DFT results

Calculations on the point defect Pb_{Sb} (site 1 of 2) in SnSb4Te7 [P-3m1] (1 in 12) with PET-OMat-S (machine-learned potential) (remark: doubtful: it includes the strain energy of another functional's geometry) yield an energy of substitution of -0.48 eV.

Calculations on BaGeAs2(110) surface [I-42d] (10.5 Å film) with r2SCAN yield an E_surf of 0.43 J/m^2.

Calculations on the point defect Sb_{Se} (site 7 of 7) in Sn3GeSSe7 [P3m1] (1 in 28) with rMS-RPBEl (remark: doubtful: it includes the strain energy of another functional's geometry) yield an energy of substitution of 1.65 eV.

Calculations on Al8C2S7O [Cm] with r2SCAN yield a heat of formation of -1.08 eV/atom.

With HSE06, we obtain for AuCu2Ag [P4/mmm] a cell volume per atom of 14.8 Å3/atom.

With r2SCAN, we obtain for the neutral point defect Rh_{Zn} (next to 4 Rh and 4 Zn) in Sr2Rh5Zn5 [Pmmm] (24-atom cell) an electronic DOS in a window of about ±0.4 eV centered on the Fermi energy of 0.743 states/eV per atom.

Calculations on Ni2AuCu [I-4m2] with PBEsol yield an isotropic aggregate VP of 4.675 km s⁻¹, a transverse acoustic velocity vT in polycrystalline form of 2.187 km s⁻¹ and a θD^el of 317.8 K.

Calculations on the neutral point defect Pt_{Nb} in Nb6PtAl [Pm-3] (32-atom cell) with r2SCAN yield a mean outward relaxation of the nearest neighbours around the defect of -0.010 Å and a displacement d_max of the most displaced host atom of 0.073 Å.